Calculated properties

HZO (Pc), N incorporated on the O sublattice adjacent to Sc incorporated on the Hf sublattice, polar orthorhombic phase, Hf and Zr in alternate (001) planes, charge +3, spin 1/2, on the O site with 2 Hf and 1 Zr at a mean 2.11 Å, about C1 symmetry, nucleus: Hf with 6 O at 2.05 to 2.23 Å and 1 N at 2.30 Å, 2.3 Å from the atom with the most spin by r²SCAN on HSE06 geometries (remark: the isotropic part lacks core polarization) => isotropic ¹⁷⁷Hf hyperfine coupling a -10.6 MHz, axial ¹⁷⁷Hf hyperfine coupling b (A∥ = a + 2b) 0.72 MHz
t-Hf<sub>0.5</sub>Zr<sub>0.5</sub>O<sub>2</sub> (101) slab in vacuum (P42/nmc, 6 cation layers), indexed on a 3.6 × 3.6 × 5.2 Å cell, Hf and Zr in alternate planes, bare, doped with 1 Y for Hf and 1 interstitial H per 45 Å² cell, dopants in the outermost cation layer by LDA on r²SCAN+rVV10 geometries (remark: not checked against measurements) => solution energy (taking up bixbyite Y2O3 and H2O and giving off monoclinic HfO2) -2.108 eV per Y, change on doping in the vacuum-level step (face near the dopants minus far face) -1.33 eV
rutile cell of 16 TiO<sub>2</sub> formula units in which 1 La and 1 V occupy Ti sites, lowest-energy configuration in the search, zero-stress geometry, symmetry P1, a ≤ b along the parent rutile axes by r²SCAN+rVV10 (remark: this method missed its lab check; the rutile cell is partly reconstructed; the rutile cell can't hold a distortion that may lower it; the cell is polar, so this may be a frozen ferroelectric's response; undoped rutile TiO2 comes out much too soft) => soft-mode frequency along a 72 cm-1, soft-mode frequency along b 148 cm-1, soft-mode frequency along c 88 cm-1, soft-mode share of the ionic permittivity along a 0.16, soft-mode share of the ionic permittivity along b 0.39, soft-mode share of the ionic permittivity along c 0.22
W(110)/amorphous HfO<sub>2</sub>/W(110) with an excess of 6.2 O atoms nm⁻², W atom (bonded to 2 O at 2.20 to 2.35 Å, 9 W at 2.66 to 3.27 Å and 1 Al at 2.70 Å; bonded to the added Al; in the electrode's outer plane) at Al on W's site (in the electrode's outer plane) in a stack by PBEsol ΔSCF on r²SCAN geometries (remark: atoms' shifts narrowly missed their lab check; one small model of the interface; the stack has a lower, rebuilt form) => core-level W 4f binding-energy shift (relative to the same atom without the defect) -0.23 eV, initial-state part of the W 4f shift (relative to the same atom without the defect) -0.24 eV, final-state (screening) part of the W 4f shift (relative to the same atom without the defect) 0.01 eV
zinc-blende GaAs (F-43m), N on As's site next to O on As's site, charge +1, Cs symmetry, local vibrational mode: the 2nd highest of 6 by RPBE at r²SCAN's lattice => harmonic wavenumber (64-site cell, one k-point) 436 cm-1
cubic zinc sulfide, Bi incorporated on the Zn sublattice by r2SCAN meta-GGA (remark: this charge state isn't settled) => Bader charge of the Bi atom (defect charge +2) 1.36 e
tetragonal copper dialuminide (I4/mcm), substrate-free layer, 3.11 nm thick, parallel to the (110) plane, 29 atomic layers, Al termination on both faces, as-cut d<sub>12</sub> = 1.35 Å to the subsurface Al layer, ordered F overlayer on the top face, coverage 4.9 atoms nm⁻², T = 300 K, I ∥ [001], atomic-sphere projection by r2SCAN meta-GGA => share of the ballistic conductance carried by surface states (over 75% of their weight within 5 Å of the surface) 0.0 %
splitting of HCOOH* into HCO* and OH* on the (321) face of molybdenum with preadsorbed chlorine at 7.2 × 10¹⁴ cm⁻², surface cell area 1.11 nm² by optB88-vdW//rev-vdW-DF2 (remark: not checked against measurements; the layer rearranges into a higher form than its reference, and a lower one may exist) => reaction energy (each species adsorbed separately) -1.53 eV
w-aluminum nitride, Si incorporated on the Al sublattice adjacent to an Al-site vacancy, spin-polarized, total moment 1 μB at charge state -1 and 0 μB at charge state -2, not the lowest-energy structure but a metastable one at charge state -1 by DD-r²SCAN (remark: such values missed their lab check) => vertical emission energy if radiative (electron capture at charge -1) 2.77 eV, vertical photoionization energy (electron release from charge -2) 4.50 eV, vertical emission energy if radiative (hole capture at charge -2) 2.15 eV, vertical photoionization energy (hole release from charge -1) 3.87 eV
subsurface interstitial N under the Si-terminated NbSi2(10-12) surface, the most weakly bound atom of an adsorbed layer of 9.8 N atoms/nm² (10 per cell), with the others left on the surface, most stable site up to 2.15 Å deep by BEEF-vdW on rescaled rev-vdW-DF2 geometries (remark: the same calculation in rev-vdW-DF2 missed its lab check on pure metals; the layer reconstructs the surface, and other reconstructions may be lower) => energy relative to N on the surface -0.11 eV
transition state of the gas-phase reaction MoCp2 + SiF(OH)(OSiH3)2 → MoH(OSiF(OSiH3)2)Cp2, triplet path; second reactant: a molecular model of a silanol beside a fluoride; surface modeled: silica by ωB97X-D3(BJ) => magnitude of the imaginary frequency 688 cm-1, total Hirshfeld charge on the first reactant's atoms 0.58 e, net spin population on the first reactant's atoms 1.88
c-silicon, substitutional In adjacent to Ni in an interstitial position, charge 0, spin 1/2, about Cs symmetry, nucleus: Si with 1 Ni at 2.27 Å and 4 Si at 2.34 to 2.45 Å, 2.27 Å from the atom with the most spin by DD-PBE0 on HSE06 geometries => net spin on the atom (in its Voronoi cell) 0.059 electrons
freestanding 2H-phase MoS<sub>2</sub> monolayer with one S atom replaced by F under 2% in-plane biaxial compression by r²SCAN+rVV10 with spin–orbit coupling (remark: such values missed their lab check) => transition level above valence band (+1/0) 0.96 eV, transition level below conduction band (+1/0) 0.96 eV, transition level relative to the vacuum level (+1/0) -5.07 eV, transition level above valence band (0/-1) 1.96 eV, transition level below conduction band (0/-1) -0.04 eV, transition level relative to the vacuum level (0/-1) -4.07 eV
polar orthorhombic (Pca21) Hf0.5Zr0.5O2 with Ba on 3.12% of the cation sites and compensating vacancies on 1.56% of the O sites, (001) film at -3% biaxial strain, one quasi-random Zr16Hf15BaO63 cell, uniform polarization reversal with the polar and spacer layers swapping roles by r2SCAN meta-GGA (remark: not checked against measurements) => switching barrier 83.7 meV per formula unit, energy of the reversed state relative to the start, with the dopants left in place 40.8 meV per formula unit, spontaneous polarization (half the charge switched along c) 56.9 μC/cm²
gas-phase abstraction Ti(CH3CH(CH3)O)4 + H → Ti(CH3CH(CH3)O)3(CH3C(CH3)O) + H2 by r²SCAN-D4//ωB97X-D3(BJ) (remark: the same calculation in ωB97M-V missed its lab check on activation energies) => activation enthalpy at 298 K (from separated reactants, doublet path) -22.8 kJ/mol
β-Si<sub>3</sub>N<sub>4</sub>(10-10) (NH<sub>2</sub>: 4.5 nm⁻², NH: 4.5 nm⁻²), etch step (*N)2SiF2 + HCl(g) → (*N)SiClF2 + *NH (HCl breaking the Si-N back bond; once the site has reacted with 1 HF), 1.32 nm² surface cell by r²SCAN+rVV10 (remark: not checked against measurements; other bonds change too) => reaction energy (from the separated reactants to the product, at the best site found) -0.67 eV
single interstitial Au atom in a-SiO<sub>2</sub>, charge state q = +3, lowest-energy site per supercell, averaged over supercells by r2SCAN meta-GGA (remark: a learned potential made the glass; charge or spin leaves the guest in some cells; an electronic state is unsure) => Bader charge of Au 1.17 e, net spin moment 0.5 μB
bare Pd(111), reacted trisilylamine (split into H6NSi3 (on Pd) and 3 × H (on Pd)), coverage 0.95 per nm² by r²SCAN on r²SCAN+rVV10 geometries (remark: other products may be lower) => work function with the adsorbate 4.87 eV
bare anatase TiO2(101), reaction Ti(acnac)* + Hacnac(g) → Ti(acnac)2* + H* (on O) (acnac = 4-iminopent-2-en-2-olate) at a top Ti atom (originally bonded to 5 O), 1.55 nm² cell by ωB97M-V//r²SCAN+rVV10 (remark: not checked against measurements; a state may be metastable; crowded by its periodic images; the last uptake includes an O atom's return to its site) => reaction energy of the ligand's uptake -0.43 eV
substitutional Zn on an Hf site near the amorphous HfO<sub>2</sub>/amorphous InGaZnO<sub>4</sub> interface, d = 2.6 Å from interface 2 into a-HfO<sub>2</sub>, local coordination 6 × O by r2SCAN meta-GGA (remark: one site in one model; the glass itself may hold the carrier; includes a wider rearrangement of the stack; involves a charge at which the stack's own anions bond to each other; not converged with the cell's size; the same calculation in HSE06 missed its lab check) => transition level above valence band of amorphous InGaZnO4 (+1/-2) 0.82 eV
In-Ga-Zn oxide (amorphous, 1:4:1 metal atomic ratio), O atom (bonded to 3 Ga at 1.84 to 1.95 Å), quenched structure 3, no defects by r2SCAN meta-GGA (remark: such values missed their lab check; a learned potential made the glass) => quadrupole coupling C_Q of ¹⁷O 4.54 MHz, field-gradient asymmetry η 0.30
atomic O on the (0001) facet of Ru precovered with 1.9 N,N′-dimethylacetamidinate ligands per square nanometre, 1.59 nm² cell, Me-amd: N,N'-dimethylacetamidinate by RPBE//rev-vdW-DF2 (remark: the same calculation in rev-vdW-DF2 missed its lab check on clean surfaces) => formation energy (against H2O(g) and H2(g)) -0.16 eV
V_O near the interface of m-ZrO<sub>2</sub> (001) over amorphous SiO<sub>2</sub>, d = 6.2 Å from interface 2 into a-SiO<sub>2</sub>, local coordination 2 × Si by TASK (remark: one site in one model; includes a wider rearrangement of the stack; not converged with the cell's size; the same calculation in HSE06 missed its lab check) => effective correlation energy U (charge +1) -0.56 eV
the gas-phase ligand exchange WOF4 + SiCl(CH3)3 → WOClF3 + SiF(CH3)3 by ωB97M-V//ωB97X-D3(BJ) => Eckart tunneling factor at the highest transition state (100 °C) 1, Eckart tunneling factor at the highest transition state (200 °C) 1, Eckart tunneling factor at the highest transition state (300 °C) 1, Eckart tunneling factor at the highest transition state (400 °C) 1